Relaxed structures from a DFT study of these cases, among others:
- the reaction N(surface) + 3 HF(g) → 3 F(surface) + NH3(g) on initially bare GaN(10-10), after replacing 1.0 N per nm² by 3 F each
- the reaction N(surface) + 3/2 F2(g) → 3 F(surface) + 1/2 N2(g) on initially bare GaN(10-10), after replacing 1.0 N per nm² by 3 F each
- the removal of one surface atom as GaF3(g) on initially bare GaN(10-10), after replacing 1.0 N per nm² by 3 F each
- the reaction N(surface) + 3 HF(g) → 3 F(surface) + NH3(g) on initially bare GaN(10-10), after replacing 2.0 N per nm² by 3 F each
- the reaction N(surface) + 3/2 F2(g) → 3 F(surface) + 1/2 N2(g) on initially bare GaN(10-10), after replacing 2.0 N per nm² by 3 F each
- the removal of one surface atom as GaF3(g) on initially bare GaN(10-10), after replacing 2.0 N per nm² by 3 F each
- the reaction N(surface) + 3 HF(g) → 3 F(surface) + NH3(g) on initially bare GaN(10-10), after replacing 3.0 N per nm² by 3 F each
- the reaction N(surface) + 3/2 F2(g) → 3 F(surface) + 1/2 N2(g) on initially bare GaN(10-10), after replacing 3.0 N per nm² by 3 F each

They can include metastable forms and reference structures, such as a clean host or a free molecule. Learned potentials proposed many of the starting structures, and made any amorphous part.

The surface at one coverage (F3Ga48N47), relaxed in r2SCAN+rVV10 with the first 48 atoms held:
98
Lattice="10.8451 0 0 -4.9375 9.0948 0 0 0 29" pbc="T T F"
N 8.517 0.959 2
N 0.464 2.475 2
N 3.256 3.991 2
N 6.048 5.507 2
N -2.005 7.022 2
N 0.787 8.538 2
Ga 1.319 0.9 2.248
Ga 4.111 2.416 2.248
Ga 6.903 3.932 2.249
Ga -1.15 5.448 2.248
Ga 1.642 6.963 2.248
Ga 4.434 8.479 2.248
Ga 6.825 0.746 2.797
Ga -1.228 2.262 2.797
Ga 1.564 3.777 2.797
Ga 4.356 5.293 2.797
Ga -3.697 6.809 2.797
Ga -0.904 8.325 2.797
N 3.105 0.939 2.881
N 5.897 2.455 2.882
N -2.155 3.97 2.882
N 0.637 5.486 2.881
N 3.429 7.002 2.881
N -4.624 8.518 2.881
N 7.118 0.207 4.729
N -0.935 1.723 4.729
N 1.857 3.238 4.729
N 4.649 4.754 4.729
N -3.404 6.27 4.729
N -0.612 7.786 4.729
Ga -0.011 0.02 4.779
Ga 2.781 1.536 4.779
Ga 5.574 3.052 4.779
Ga -2.48 4.567 4.779
Ga 0.313 6.083 4.779
Ga 3.105 7.599 4.779
N 1.699 0.199 5.649
Ga 8.215 1.515 5.622
N 4.491 1.715 5.649
Ga 0.163 3.03 5.622
N 7.283 3.232 5.65
Ga 2.955 4.546 5.622
N -0.77 4.747 5.649
Ga 5.747 6.062 5.622
N 2.023 6.262 5.649
Ga -2.306 7.577 5.622
N 4.815 7.778 5.649
Ga 0.486 9.093 5.622
Ga 1.371 0.76 7.49
N 8.521 0.955 7.488
Ga 4.183 2.284 7.489
N 0.47 2.495 7.494
Ga 6.992 3.812 7.49
N 3.252 3.998 7.484
Ga -1.074 5.301 7.504
N 6.028 5.512 7.494
Ga 1.716 6.828 7.493
N -2.004 7.017 7.488
Ga 4.516 8.336 7.504
N 0.79 8.534 7.47
N 3.089 0.945 8.33
N 5.901 2.472 8.33
Ga 6.801 0.763 8.364
Ga -1.24 2.294 8.369
Ga 1.576 3.819 8.416
N -2.166 4.002 8.408
Ga 4.315 5.306 8.416
N 0.632 5.53 8.417
Ga 7.128 6.837 8.369
N 3.395 7.03 8.417
Ga -0.906 8.355 8.365
N 6.2 8.544 8.408
Ga 2.732 1.411 10.189
Ga 5.705 3.024 10.189
Ga 0.206 6.095 10.245
Ga 3.153 7.695 10.245
N 7.057 0.223 10.259
N -0.908 1.707 10.277
N 1.876 3.181 10.25
N 4.687 4.707 10.25
N 7.44 6.239 10.277
N -0.593 7.846 10.259
Ga -2.452 4.54 10.351
Ga 5.904 9.077 10.351
Ga 8.15 1.636 10.911
Ga 0.124 3.187 10.916
Ga 5.636 6.179 10.916
F 1.974 6.351 10.937
Ga -2.373 7.699 10.911
N 4.384 1.913 11.026
N 1.692 0.173 11.126
N 7.309 3.223 11.126
N -0.742 4.773 11.133
N 4.778 7.769 11.133
Ga 5.303 0.221 11.215
Ga 3.394 3.736 11.316
F 0.7 8.702 12.83
F 3.092 4.294 12.939

The surface at one coverage (F6Ga48N46), relaxed in r2SCAN+rVV10 with the first 48 atoms held:
100
Lattice="10.8451 0 0 -4.9375 9.0948 0 0 0 29" pbc="T T F"
N 8.517 0.959 2
N 0.464 2.475 2
N 3.256 3.991 2
N 6.048 5.507 2
N -2.005 7.022 2
N 0.787 8.538 2
Ga 1.319 0.9 2.248
Ga 4.111 2.416 2.248
Ga 6.903 3.932 2.249
Ga -1.15 5.448 2.248
Ga 1.642 6.963 2.248
Ga 4.434 8.479 2.248
Ga 6.825 0.746 2.797
Ga -1.228 2.262 2.797
Ga 1.564 3.777 2.797
Ga 4.356 5.293 2.797
Ga -3.697 6.809 2.797
Ga -0.904 8.325 2.797
N 3.105 0.939 2.881
N 5.897 2.455 2.882
N -2.155 3.97 2.882
N 0.637 5.486 2.881
N 3.429 7.002 2.881
N -4.624 8.518 2.881
N 7.118 0.207 4.729
N -0.935 1.723 4.729
N 1.857 3.238 4.729
N 4.649 4.754 4.729
N -3.404 6.27 4.729
N -0.612 7.786 4.729
Ga -0.011 0.02 4.779
Ga 2.781 1.536 4.779
Ga 5.574 3.052 4.779
Ga -2.48 4.567 4.779
Ga 0.313 6.083 4.779
Ga 3.105 7.599 4.779
N 1.699 0.199 5.649
Ga 8.215 1.515 5.622
N 4.491 1.715 5.649
Ga 0.163 3.03 5.622
N 7.283 3.232 5.65
Ga 2.955 4.546 5.622
N -0.77 4.747 5.649
Ga 5.747 6.062 5.622
N 2.023 6.262 5.649
Ga -2.306 7.577 5.622
N 4.815 7.778 5.649
Ga 0.486 9.093 5.622
Ga 1.383 0.781 7.482
N 8.513 0.962 7.491
Ga 4.18 2.281 7.484
N 0.451 2.499 7.5
Ga 6.987 3.82 7.476
N 3.256 3.995 7.491
Ga -1.072 5.305 7.498
N 6.027 5.508 7.486
Ga 1.691 6.831 7.476
N -2.002 7.017 7.485
Ga 4.51 8.347 7.483
N 0.797 8.556 7.486
N 5.913 2.486 8.35
N 3.394 7.006 8.349
Ga 6.828 0.772 8.431
N 3.094 0.957 8.35
Ga 9.585 2.275 8.423
Ga 1.571 3.812 8.423
N 8.66 4.002 8.42
Ga 4.333 5.305 8.431
N 0.627 5.528 8.42
Ga 7.122 6.828 8.376
Ga -0.906 8.358 8.377
N -4.634 8.537 8.35
Ga 5.564 3.06 10.129
Ga 3.102 7.611 10.129
Ga 2.759 1.442 10.227
Ga -4.857 9.082 10.227
N 7.074 0.2 10.29
N -0.9 1.693 10.264
N 1.863 3.193 10.265
Ga -2.42 4.669 10.254
N 4.679 4.787 10.29
Ga 0.195 6.089 10.254
N 7.382 6.279 10.261
N -0.587 7.84 10.261
Ga 0.096 3.152 10.949
F 7.293 3.264 10.912
F 1.99 6.273 10.912
Ga -2.365 7.687 10.932
N 1.713 0.173 11.107
N 4.42 1.926 11.076
N -0.773 4.754 11.122
N 4.676 7.954 11.076
Ga 5.338 0.214 11.242
Ga 5.613 6.252 11.241
Ga 8.583 0.83 11.337
Ga 3.328 3.866 11.337
F 6.093 5.645 12.814
F 0.647 8.575 12.814
F 8.479 1.469 12.942
F 2.849 4.301 12.942

The surface at one coverage (F9Ga48N45), relaxed in r2SCAN+rVV10 with the first 48 atoms held:
102
Lattice="10.8451 0 0 -4.9375 9.0948 0 0 0 29" pbc="T T F"
N 8.517 0.959 2
N 0.464 2.475 2
N 3.256 3.991 2
N 6.048 5.507 2
N -2.005 7.022 2
N 0.787 8.538 2
Ga 1.319 0.9 2.248
Ga 4.111 2.416 2.248
Ga 6.903 3.932 2.249
Ga -1.15 5.448 2.248
Ga 1.642 6.963 2.248
Ga 4.434 8.479 2.248
Ga 6.825 0.746 2.797
Ga -1.228 2.262 2.797
Ga 1.564 3.777 2.797
Ga 4.356 5.293 2.797
Ga -3.697 6.809 2.797
Ga -0.904 8.325 2.797
N 3.105 0.939 2.881
N 5.897 2.455 2.882
N -2.155 3.97 2.882
N 0.637 5.486 2.881
N 3.429 7.002 2.881
N -4.624 8.518 2.881
N 7.118 0.207 4.729
N -0.935 1.723 4.729
N 1.857 3.238 4.729
N 4.649 4.754 4.729
N -3.404 6.27 4.729
N -0.612 7.786 4.729
Ga -0.011 0.02 4.779
Ga 2.781 1.536 4.779
Ga 5.574 3.052 4.779
Ga -2.48 4.567 4.779
Ga 0.313 6.083 4.779
Ga 3.105 7.599 4.779
N 1.699 0.199 5.649
Ga 8.215 1.515 5.622
N 4.491 1.715 5.649
Ga 0.163 3.03 5.622
N 7.283 3.232 5.65
Ga 2.955 4.546 5.622
N -0.77 4.747 5.649
Ga 5.747 6.062 5.622
N 2.023 6.262 5.649
Ga -2.306 7.577 5.622
N 4.815 7.778 5.649
Ga 0.486 9.093 5.622
Ga 1.384 0.78 7.487
N 8.516 0.961 7.478
Ga 4.184 2.281 7.481
N 0.456 2.489 7.487
Ga 6.968 3.812 7.487
N 3.255 3.992 7.478
Ga -1.076 5.312 7.481
N 6.04 5.521 7.487
Ga 1.708 6.843 7.487
N -2.006 7.024 7.478
Ga 4.508 8.344 7.481
N 0.78 8.552 7.487
Ga 6.819 0.768 8.407
N 3.081 0.957 8.384
Ga 9.602 2.279 8.406
N 5.896 2.485 8.385
Ga 1.558 3.799 8.407
N 8.665 3.989 8.384
Ga 4.341 5.31 8.406
N 0.635 5.517 8.385
Ga -3.703 6.831 8.407
N 3.404 7.02 8.384
Ga -0.92 8.342 8.406
N -4.626 8.548 8.385
N 7.13 0.189 10.246
Ga 2.899 1.599 10.206
N 9.918 1.704 10.245
Ga 5.457 2.989 10.207
N 1.869 3.22 10.246
Ga -2.362 4.631 10.206
N 4.657 4.735 10.245
Ga 0.196 6.02 10.207
N -3.392 6.252 10.246
Ga 3.222 7.662 10.206
N -0.604 7.767 10.245
Ga 5.78 9.052 10.207
F 1.745 0.116 10.834
F 7.329 3.148 10.834
F 2.068 6.179 10.834
N 4.509 1.683 11.114
N -0.752 4.715 11.114
N 4.832 7.747 11.114
Ga 5.404 0.035 11.229
Ga 8.334 1.297 11.228
Ga 0.143 3.067 11.229
Ga 3.073 4.329 11.228
Ga 5.727 6.098 11.229
Ga -2.188 7.36 11.228
F 0.638 2.134 12.629
F 6.223 5.165 12.628
F 0.961 8.196 12.628
F 8.188 1.549 12.919
F 2.928 4.581 12.919
F -2.334 7.613 12.919

The surface at one coverage (F12Ga48N44), relaxed in r2SCAN+rVV10 with the first 48 atoms held:
104
Lattice="10.8451 0 0 -4.9375 9.0948 0 0 0 29" pbc="T T F"
N 8.517 0.959 2
N 0.464 2.475 2
N 3.256 3.991 2
N 6.048 5.507 2
N -2.005 7.022 2
N 0.787 8.538 2
Ga 1.319 0.9 2.248
Ga 4.111 2.416 2.248
Ga 6.903 3.932 2.249
Ga -1.15 5.448 2.248
Ga 1.642 6.963 2.248
Ga 4.434 8.479 2.248
Ga 6.825 0.746 2.797
Ga -1.228 2.262 2.797
Ga 1.564 3.777 2.797
Ga 4.356 5.293 2.797
Ga -3.697 6.809 2.797
Ga -0.904 8.325 2.797
N 3.105 0.939 2.881
N 5.897 2.455 2.882
N -2.155 3.97 2.882
N 0.637 5.486 2.881
N 3.429 7.002 2.881
N -4.624 8.518 2.881
N 7.118 0.207 4.729
N -0.935 1.723 4.729
N 1.857 3.238 4.729
N 4.649 4.754 4.729
N -3.404 6.27 4.729
N -0.612 7.786 4.729
Ga -0.011 0.02 4.779
Ga 2.781 1.536 4.779
Ga 5.574 3.052 4.779
Ga -2.48 4.567 4.779
Ga 0.313 6.083 4.779
Ga 3.105 7.599 4.779
N 1.699 0.199 5.649
Ga 8.215 1.515 5.622
N 4.491 1.715 5.649
Ga 0.163 3.03 5.622
N 7.283 3.232 5.65
Ga 2.955 4.546 5.622
N -0.77 4.747 5.649
Ga 5.747 6.062 5.622
N 2.023 6.262 5.649
Ga -2.306 7.577 5.622
N 4.815 7.778 5.649
Ga 0.486 9.093 5.622
Ga 1.396 0.78 7.494
N 8.512 0.984 7.49
Ga 4.202 2.24 7.5
N 0.425 2.476 7.501
Ga 6.989 3.797 7.499
N 3.257 3.957 7.463
Ga -1.095 5.315 7.493
N 6.077 5.522 7.481
Ga 1.683 6.844 7.484
N -2.014 7.029 7.485
Ga 4.512 8.383 7.484
N 0.791 8.556 7.469
Ga 4.345 5.321 8.211
Ga 1.529 3.814 8.277
N 3.427 6.975 8.325
N 3.089 0.957 8.406
N 5.899 2.488 8.404
N 8.652 4.027 8.434
N 0.634 5.492 8.405
Ga -3.71 6.869 8.448
Ga -0.892 8.328 8.417
N -4.636 8.565 8.377
Ga 6.835 0.749 8.454
Ga 9.566 2.287 8.509
F 1.961 3.147 10.015
F 4.684 4.643 9.962
Ga 3.166 7.521 10.13
Ga 0.055 0.062 10.213
N 7.125 0.075 10.221
Ga -2.484 4.791 10.225
N -0.541 7.741 10.208
Ga 2.936 1.447 10.301
N 9.854 1.657 10.303
Ga 5.504 2.908 10.251
Ga 0.2 5.98 10.261
N -3.438 6.428 10.322
F 7.167 3.442 10.885
F 2.01 6.197 10.886
N 4.701 7.963 11.127
N 1.733 0.276 11.161
N 4.549 1.684 11.162
N -0.881 4.783 11.18
Ga 5.447 0.011 11.338
Ga -2.17 7.704 11.303
Ga 8.495 0.65 11.57
Ga -0.609 3.017 11.574
Ga 5.953 6.626 11.669
F 5.484 5.117 12.414
F 8.781 2.251 12.595
F 0.867 2.628 12.616
F -0.828 8.282 12.618
F 6.946 0.167 12.688
F -3.484 7.299 12.805
Ga 1.299 0.748 12.965
F 10.414 0.369 13.208
F 2.319 0.832 14.341

The surface at one coverage (F12Ga48N44), relaxed in r2SCAN+rVV10 with the first 48 atoms held:
104
Lattice="10.8451 0 0 -4.9375 9.0948 0 0 0 29" pbc="T T F"
N 8.517 0.959 2
N 0.464 2.475 2
N 3.256 3.991 2
N 6.048 5.507 2
N -2.005 7.022 2
N 0.787 8.538 2
Ga 1.319 0.9 2.248
Ga 4.111 2.416 2.248
Ga 6.903 3.932 2.249
Ga -1.15 5.448 2.248
Ga 1.642 6.963 2.248
Ga 4.434 8.479 2.248
Ga 6.825 0.746 2.797
Ga -1.228 2.262 2.797
Ga 1.564 3.777 2.797
Ga 4.356 5.293 2.797
Ga -3.697 6.809 2.797
Ga -0.904 8.325 2.797
N 3.105 0.939 2.881
N 5.897 2.455 2.882
N -2.155 3.97 2.882
N 0.637 5.486 2.881
N 3.429 7.002 2.881
N -4.624 8.518 2.881
N 7.118 0.207 4.729
N -0.935 1.723 4.729
N 1.857 3.238 4.729
N 4.649 4.754 4.729
N -3.404 6.27 4.729
N -0.612 7.786 4.729
Ga -0.011 0.02 4.779
Ga 2.781 1.536 4.779
Ga 5.574 3.052 4.779
Ga -2.48 4.567 4.779
Ga 0.313 6.083 4.779
Ga 3.105 7.599 4.779
N 1.699 0.199 5.649
Ga 8.215 1.515 5.622
N 4.491 1.715 5.649
Ga 0.163 3.03 5.622
N 7.283 3.232 5.65
Ga 2.955 4.546 5.622
N -0.77 4.747 5.649
Ga 5.747 6.062 5.622
N 2.023 6.262 5.649
Ga -2.306 7.577 5.622
N 4.815 7.778 5.649
Ga 0.486 9.093 5.622
Ga 1.385 0.776 7.509
N 8.527 0.958 7.487
Ga 4.161 2.292 7.457
N 0.461 2.471 7.5
Ga 7.005 3.833 7.462
N 3.248 3.987 7.482
N 6.051 5.525 7.46
Ga 1.669 6.787 7.523
N -2.01 7.03 7.493
Ga 4.514 8.343 7.482
N 0.78 8.536 7.478
Ga -1.037 5.317 7.559
N 5.908 2.448 8.265
Ga 4.344 5.327 8.34
Ga -0.933 8.364 8.305
Ga 6.822 0.735 8.364
N 3.097 0.979 8.443
Ga -1.24 2.294 8.399
Ga 1.512 3.864 8.39
N 0.63 5.502 8.368
N 3.409 7.034 8.411
N -4.633 8.539 8.424
N 8.662 3.984 8.456
Ga -3.679 6.812 8.456
Ga 5.597 3.034 10.011
N 7.112 0.178 10.238
N 4.643 4.746 10.169
N 7.413 6.24 10.23
Ga 3.154 7.635 10.214
F -0.583 8.111 10.157
Ga 5.83 9.068 10.222
Ga 2.925 1.625 10.27
N 9.893 1.701 10.274
N 1.849 3.247 10.281
Ga 8.199 4.574 10.286
F 1.631 0.401 10.97
Ga 8.151 1.58 11.104
F -0.919 4.488 11.085
Ga 3.021 4.469 11.103
Ga 5.779 6.084 11.057
N 4.601 1.833 11.17
Ga 0.187 2.953 11.183
N 7.133 3.178 11.189
F 2.301 6.199 11.159
N 4.819 7.757 11.188
Ga 5.463 0.143 11.258
Ga 5.578 3.219 12.581
F 3.695 3.928 12.733
F 5.897 5.149 12.704
F 0.728 8.283 12.686
F 8.507 0.792 12.774
F 0.371 2.746 12.896
Ga 4.562 8.273 13.045
F -4.738 8.796 13.628
F 3.525 7.121 13.812
F 5.952 2.392 14.041

The surface at one coverage (F18Ga48N42), relaxed in r2SCAN+rVV10 with the first 48 atoms held:
108
Lattice="10.8451 0 0 -4.9375 9.0948 0 0 0 29" pbc="T T F"
N 8.517 0.959 2
N 0.464 2.475 2
N 3.256 3.991 2
N 6.048 5.507 2
N -2.005 7.022 2
N 0.787 8.538 2
Ga 1.319 0.9 2.248
Ga 4.111 2.416 2.248
Ga 6.903 3.932 2.249
Ga -1.15 5.448 2.248
Ga 1.642 6.963 2.248
Ga 4.434 8.479 2.248
Ga 6.825 0.746 2.797
Ga -1.228 2.262 2.797
Ga 1.564 3.777 2.797
Ga 4.356 5.293 2.797
Ga -3.697 6.809 2.797
Ga -0.904 8.325 2.797
N 3.105 0.939 2.881
N 5.897 2.455 2.882
N -2.155 3.97 2.882
N 0.637 5.486 2.881
N 3.429 7.002 2.881
N -4.624 8.518 2.881
N 7.118 0.207 4.729
N -0.935 1.723 4.729
N 1.857 3.238 4.729
N 4.649 4.754 4.729
N -3.404 6.27 4.729
N -0.612 7.786 4.729
Ga -0.011 0.02 4.779
Ga 2.781 1.536 4.779
Ga 5.574 3.052 4.779
Ga -2.48 4.567 4.779
Ga 0.313 6.083 4.779
Ga 3.105 7.599 4.779
N 1.699 0.199 5.649
Ga 8.215 1.515 5.622
N 4.491 1.715 5.649
Ga 0.163 3.03 5.622
N 7.283 3.232 5.65
Ga 2.955 4.546 5.622
N -0.77 4.747 5.649
Ga 5.747 6.062 5.622
N 2.023 6.262 5.649
Ga -2.306 7.577 5.622
N 4.815 7.778 5.649
Ga 0.486 9.093 5.622
Ga 1.387 0.773 7.483
N 8.52 0.982 7.51
Ga 4.24 2.271 7.527
N 0.45 2.484 7.509
Ga 6.929 3.745 7.473
N 3.246 3.984 7.493
Ga -1.066 5.316 7.52
N 6.049 5.512 7.464
Ga 1.703 6.829 7.52
N -2.023 7.01 7.482
Ga 4.509 8.398 7.467
N 0.805 8.526 7.475
N 3.102 0.914 8.338
N 5.897 2.472 8.311
Ga 1.532 3.838 8.308
Ga 4.331 5.333 8.264
Ga 7.089 6.877 8.337
N 3.455 7.037 8.336
Ga 6.77 0.829 8.449
N 8.674 3.968 8.36
Ga -0.871 8.3 8.379
N -4.658 8.592 8.443
Ga 9.605 2.261 8.481
N 0.614 5.498 8.545
F 1.996 2.985 9.996
Ga 8.106 4.548 10.027
F 4.74 4.869 10.09
Ga 3.188 7.711 10.122
Ga 2.839 1.293 10.166
N 7.319 6.233 10.176
N -0.593 7.762 10.211
Ga -0.019 0.075 10.327
N 7.094 0.18 10.267
N 9.852 1.782 10.382
Ga 0.453 6.124 10.514
F 2.379 6.071 10.575
F 4.516 1.645 10.738
F 7.231 3.208 10.904
F -1.279 5.116 11.011
Ga -2.288 7.484 11.009
N 1.739 0.123 11.134
Ga 5.704 6.119 11.104
N 4.794 7.762 11.118
Ga 8.042 1.482 11.436
Ga 0.521 9.027 11.438
F 0.806 4.452 11.589
Ga -0.184 2.895 11.741
F 0.953 7.273 12.129
F 6.464 1.214 12.508
F 4.009 0.137 12.643
F 9.075 3.056 12.605
F 0.987 2.061 12.819
F -2.527 7.252 12.813
F 8.908 0.57 12.851
F 5.529 5.849 12.856
Ga 4.589 7.877 13.041
Ga 2.011 0.171 13.087
F 6.195 8.504 13.635
F 3.406 7.212 14.088
F 2.401 0.664 14.683
